gas-phase dissociative electron attachment e⁻ + GeCl2(OMe) → GeCl(OMe)⁻ + Cl by B2GP-PLYP-D3(BJ)//ωB97X-D3(BJ) (remark: not checked against measurements) => 0 K thermochemical threshold energy 1.05 eV
the gas-phase dissociative electron attachment e⁻ + IrMeF2 → IrF2⁻ + CH3 by r2SCAN-D4//ωB97X-D3(BJ) (remark: not checked against measurements) => 0 K thermochemical threshold energy -0.01 eV
gas-phase dissociative ionization e⁻ + PhCF3 → Ph⁺ + CF3 + 2 e⁻, parent molecule: trifluoromethylbenzene by PBE0-D3(BJ)//ωB97X-D3(BJ) => 0 K thermochemical threshold energy 12.78 eV
the gas-phase dissociative ionization e⁻ + SiEt(NMe2) → Si(NMe2) + C2H5⁺ + 2 e⁻ by r2SCAN-D4//ωB97X-D3(BJ) (remark: not checked against measurements) => 0 K thermochemical threshold energy 10.87 eV
the gas-phase dissociative electron attachment e⁻ + Mo(C4H6)(CO)3 → Mo(C4H6)(CO)2⁻ + CO, ligand: butadiene by r2SCAN-D4//ωB97X-D3(BJ) (remark: not checked against measurements) => 0 K thermochemical threshold energy 0.60 eV
electron-impact ion-pair formation from gas-phase MoF6 giving MoF5⁺ and F⁻ by r2SCAN-D4//ωB97X-D3(BJ) (remark: not checked against measurements) => 0 K thermochemical threshold energy 10.56 eV
gas-phase dissociative electron attachment e⁻ + AlPhCl → AlPh⁻ + Cl by CCSD(T)//ωB97X-D3(BJ) (remark: not checked against measurements) => 0 K thermochemical threshold energy 3.27 eV
gas-phase dissociative ionization e⁻ + nBuOH → CH2CH2OH⁺ (rearranged) + C2H5 + 2 e⁻, parent molecule: 1-butanol by PBE0-D3(BJ)//ωB97X-D3(BJ) => 0 K thermochemical threshold energy 9.99 eV
the gas-phase ion-pair formation e⁻ + AsHMe2 → AsHMe⁺ + CH3⁻ + e⁻ by ωB97M-V//ωB97X-D3(BJ) (remark: not checked against measurements) => 0 K thermochemical threshold energy 11.07 eV
the gas-phase dissociative electron attachment e⁻ + TaOCl2 → TaCl2 + O⁻ by PBE0-D3(BJ)//ωB97X-D3(BJ) (remark: not checked against measurements; a ground state's spin is unsure) => 0 K thermochemical threshold energy 6.53 eV
the gas-phase dissociative electron attachment e⁻ + GeH2FCl → GeH2Cl⁻ + F by B2GP-PLYP-D3(BJ)//ωB97X-D3(BJ) (remark: not checked against measurements) => 0 K thermochemical threshold energy 3.14 eV
gas-phase dissociative electron attachment e⁻ + AlH(NEt2) → Al(NEt2) + H⁻ by B2GP-PLYP-D3(BJ)//ωB97X-D3(BJ) (remark: not checked against measurements) => 0 K thermochemical threshold energy 1.24 eV